DFT results

[PBEsol's harmonic phonons, and in part a learned potential's expansion of a structure that it relaxed and DFT didn't] 4H-SiC [P6_3mc]: ΔEg(ZPR) = -189 meV, change in the energy gap at 300 K from its clamped-nuclei value = -221 meV, Eg temp. coefficient (near 300 K) = -0.223 meV/K